MnFe2Ge2 (Pmma), (100) surface, ending in FeGe2 over MnFe
functional: DFT-r2SCAN
work function: 4.41 eV

Ga3Pt5(110) surface (Cmmm), terminated by half a layer of Pt, with Ga beneath
functional: DFT-r2SCAN
work function: 4.82 eV